Calculated properties

At the r²SCAN level, I at the Te position in SrYCuSeTe2 in Cmcm (1 in 12) shows a lattice constant a of 4.274 Å, a lattice constant b of 14.43 Å, a lattice constant c of 10.80 Å, a mean distance from the doped site to its nearest neighbour of 3.065 Å and a change in volume per atom of 0.106 %. According to PBEsol, Zn at the Hf position in NaCl-type HfC (1 in 16) has a lattice constant a of 4.603 Å, a mean distance from the doped site to its 6 nearest neighbours of 2.350 Å and a change in volume per atom of -0.284 %.